Computed values

orthorhombic Ag1 Pd1 Ta1 (Ama2)
functional: LDA
remark: doubtful: it includes the strain energy of another functional's geometry
TaPd₂–TaAg₂ mixing energy (Cmcm endmembers as reference): -36.03 meV/atom

Ta2AgPd3 (Pm)
functional: PBEsol
remark: doubtful: the cell and its end members may not have kept one structure
TaPd₂–TaAg₂ mixing energy (Cmcm endmembers as reference): -15.39 meV/atom